Simulation summary

* ZnO, Pt on the Zn site (PtZn), charge +1, spin 1/2, about Cs symmetry, nucleus: Zn with 4 O at 1.96 to 1.97 Å, 3.51 Å from the atom with the most spin, mean of 2 alike: DFT-HSE06 (remark: the isotropic part lacks core polarization) isotropic ⁶⁷Zn hyperfine coupling a -1.36 MHz, axial ⁶⁷Zn hyperfine coupling b (A∥ = a + 2b) 0.68 MHz
* InGaZnO4 (P2/m), N on O's site next to Sn on Ga's site, Ga and Zn ordered in rows, charge +1, spin 1/2, on the O site with 2 Ga and 2 Zn at a mean 2.03 Å, about C1 symmetry, nucleus: Zn with 4 O at 1.93 to 2.04 Å, 2.52 Å from the atom with the most spin: DD-PBE0 on HSE06 geometries (remark: the isotropic part lacks core polarization) isotropic ⁶⁷Zn hyperfine coupling a -18.5 MHz, axial ⁶⁷Zn hyperfine coupling b (A∥ = a + 2b) 2.37 MHz